Computed values

r²SCAN run on Zr₁₀Si₃Sb₃ (P6̄2m), fluorine in an interstitial position finished: binding energy of one added F atom = 4.07 eV, volume that one added F atom takes up = 0.9 Å³, change of the cell's net moment with one F atom added = 0.00 μB
r²SCAN run on Sn3WO6 (C2/c) finished: density = 5.59 g/cm³, energy above competing phases = 138 meV/atom, cohesive energy = 5.12 eV/atom